- rhombohedral VTaCSi (space group R3m, rhombohedral), +1.5% biaxial strain in the (0001) plane: PBE N(E) within ~0.2 eV of E$_{F}$ 0.866 states/eV per atom, mean carrier speed at the Fermi energy 3.580 10⁵ m/s, strain energy per atom 3.720 meV/atom, half-trace of the in-plane stress tensor (compression negative) 3.324 GPa
- orthorhombic SnCu$_{6}$Ge (space group Pmm2, orthorhombic), +3% uniaxial strain along [001], other dimensions held: PBE average nearest-neighbor distance 2.644 Å, min. Cu–1NN distance 2.616 Å, longest Cu bond length in the first coordination shell 3.004 Å